platinum at the (112̄1)[11̄00] symmetric tilt grain boundary in hcp ruthenium, one solute atom per 0.84 nm² by RPBE (remark: only its sign in r2SCAN was checked against measurements) -> change in ideal work of separation per segregant atom, Rice-Wang thermodynamic model, segregant at its most favourable site on either fracture surface (negative if embrittling) -0.76 eV
Ti-site Ta at the (113) twin boundary in the C54 phase of TiSi₂, one solute atom per 0.72 nm², with a the shortest axis and c the longest by r²SCAN (remark: not checked against measurements; the fracture surfaces are metastable) -> change in ideal work of separation per segregant atom, Rice-Wang thermodynamic model, segregant at its most favourable site on either fracture surface (negative if embrittling) -0.05 eV, W_sep(segregated) − W_sep(clean), solute at the lowest-energy site on either fracture surface -0.01 J/m2, surface segregation energy from a substitutional site in bulk TiSi₂, solute at its most stable site on either fracture surface (negative if bound) 0.08 eV
solute Zn atom at the coincidence boundary between the (0001) faces of Ru and Ti, one solute atom per 1.01 nm², matched at 16:13 surface cells, rotated by 13.9°, Ti strained by 2.2% and 2.2% by r²SCAN (remark: this method missed its lab check; an idealized interface, with no sites tried inside the Ti; the conductor would break within itself first) -> free-surface minus interface segregation energy per solute atom (Rice-Wang, negative = embrittling), with the solute on the Ti fracture surface -0.03 eV, ΔW_sep per unit area, solute staying with the Ti slab on separation 0.00 J/m2
Fe at the Σ11 (113)[1-10] symmetric tilt grain boundary in fcc Cu, one solute atom per 0.85 nm² by r²SCAN (remark: only its sign was checked against measurements) -> ΔW_sep per solute atom (Rice-Wang), as-cleaved solute site, negative for embrittlement 0.20 eV, change in ideal work of separation per area, solute remaining where cleavage leaves it 0.04 J/m2
interfacial Sn at coincident Mo(110)/w-AlN(0001̄) (N-terminated), one solute atom per 0.84 nm², matched at 6:5 surface cells, rotated by 19.5°, AlN strained by 1.4% and -0.6% by r²SCAN (remark: this method missed its lab check; an idealized interface, with no sites tried inside the AlN) -> free-surface minus interface segregation energy per solute atom (Rice-Wang, negative = embrittling), with the solute on the Mo fracture surface -2.16 eV, ΔW_sep per unit area, solute staying with the Mo slab on separation -0.41 J/m2
C substituting for Si at the coincidence interface of Si-terminated NiSi2(111) with Ta-terminated WC-type TaN(0001), one solute atom per 0.88 nm², matched at 7:12 surface cells, rotated by 10.9°, TaN strained by -1% and -1% by RPBE (remark: the same calculation in r2SCAN missed its lab check; an idealized interface, with no sites tried inside the TaN; the conductor would break within itself first) -> Rice-Wang change in cleavage work per impurity atom (negative when embrittling), impurity left on the NiSi₂ side of the cleaved interface 1.72 eV
interstitial H at the metastable form of the coincidence interface of Si-terminated NiSi2(111) with O-terminated α-quartz SiO2(0001), one solute atom per 0.88 nm², matched at 7:4 surface cells, rotated by 19.1°, SiO2 strained by 2.4% and 2.4% by r²SCAN (remark: this method missed its lab check; an idealized interface, with no sites tried inside the SiO2; the partner has distorted; the clean interface may be only metastable; may depend strongly on the coverage; the conductor would break within itself first; the fracture surfaces are metastable; the bare oxygen-rich face may have a lower form) -> Rice-Wang change in cleavage work per impurity atom (negative when embrittling), impurity left on the NiSi₂ side of the cleaved interface -0.39 eV, solute effect on work of separation, ΔW_sep per unit area, solute on the NiSi₂ cleavage surface -0.07 J/m2
Ru substitution for Ni at the (111) TB in MnP-type NiSi, one solute atom per 1.14 nm² by RPBE (remark: not checked against measurements; the cut leaves faces that lie above the crystal's plain ones) -> change in ideal work of separation per segregant atom, Rice-Wang thermodynamic model, segregant at its most favourable site on either fracture surface (negative if embrittling) 0.19 eV